crystal  symmetry  method  ΔE_f [eV per atom]
rhombohedral CuGeAsSe  R3m  PET-MAD-S 1.6 (machine-learned potential)  -0.19
Si2TeS3  Cm  optPBE-vdW  -0.55
rhombohedral InAl3N2Sb2  R3m  GGA-PBEsol  -0.06
tetragonal V5Mo3  P4/mmm  HSE  -0.10